Calculations on Cu substituting for Si at the Σ3 (112)[1-10] symmetric tilt grain boundary in fluorite CoSi2 (most stable site, one solute atom per 1.04 nm²) with r2SCAN yield a minimum Cu-Si distance from the solute of 2.36 angstrom, a minimum Cu-Co distance from the solute of 2.44 angstrom, a Bader partial charge of the Cu impurity atom of 0.02 e and a V_Voronoi of the Cu solute of 13.1 Å³.